When cubic InPt4Ce [F-43m] ((001) plane strained biaxially by -1%) is calculated with rev-vdW-DF2 (remark: doubtful: the average over energy may be far from the value at the Fermi level itself, and can even change the other way), the density of states within about 0.2 eV of the Fermi level is 0.982 states/eV per atom.
When triclinic Pb4H6Cl10Si4 [P-1] is calculated with PET-OMat-S+D3(BJ) (machine-learned potential), the volume is 25.7 Å³ per atom.
We ran r²SCAN on CaCu [Pm-3m] and found that its volume is 22.0 Å³ per atom.
We ran r²SCAN on trigonal cobalt metaphosphate (CoP2O6) [P-31m] (remark: not the ground state) and found that its shear modulus (Hill average) is 116.9 GPa, its Young's modulus (Hill average) is 295.2 GPa, its elastic constant C11 is 525.6 GPa, its elastic constant C12 is 187.1 GPa, its elastic constant C13 is 79.87 GPa and its elastic constant C33 is 266.7 GPa.
We ran GGA-PBEsol on CoB [Pnma] (+1.5% shear strain between [100] and [010]) and found that its energy relative to the unstrained cell is 0.942 meV/atom and its shear stress is 2.691 GPa.
We ran SOGGA11 on orthorhombic SnGe2SSe2 [Imm2] (remark: doubtful: it relaxed to a cell whose proportions differ from the given one's by over 8%) and found that its formation energy is -0.21 eV per atom.
We ran SevenNet-l3i5 (machine-learned potential) on orthorhombic ordered Cs0.5Rb0.5O [C2221] (C2 configuration, 75% heteroatomic pairs) and found that its energy relative to the C2/c order is 0.030 meV/atom.
We ran HSE on monoclinic Cu3I2ClBr6 [C2/m] (cell parameters taken from Ag3I2ClBr6) and found that its calculated band gap is 0.64 eV.
We ran MS-B86bl on hexagonal Al2GaSb3 [P63mc] and found that its volume is 29.8 Å³ per atom.
We ran HISS on ZnCrSi4O10 [P4/ncc] and found that its calculated band gap is 5.44 eV.
We ran GGA-PBEsol on tetragonal SnGaCuSe4 [I-4] (+2% (001) biaxial strain, out-of-plane dimension fixed) and found that its energy relative to the unstrained cell is 4.387 meV/atom and its mean in-plane stress, positive in tension is 1.479 GPa.
We ran r²SCAN on tetragonal MnLaGe [P4/nmm] (uniaxial [001] strain of +2%) (remark: doubtful: it relaxed to a cell whose proportions differ from the given one's by over 8%) and found that its net magnetic moment is 1.29 μB per atom.